Simulation summary

We ran r²SCAN on SnSiO4 (P-3m1) and found that its mass density is 2.674 g/cm^3, its average nearest-neighbor distance is 1.728 Å, its a-axis length is 5.538 Å, its lattice constant c is 9.859 Å and its mean distance between the tin site and the 4 closest atoms is 1.874 Å.

When face-centered cubic Cu is calculated with DFT-LDA, the mass density is 9.720 g/cm^3, the average nearest-neighbor distance is 2.485 Å, the a-axis length is 3.515 Å and the mean distance between the copper site and the 12 closest atoms is 2.485 Å. Experiment gives it a density of 8.96 g/cm³ (cubic, 298 K) and a = 3.61 Å (fcc, 298 K).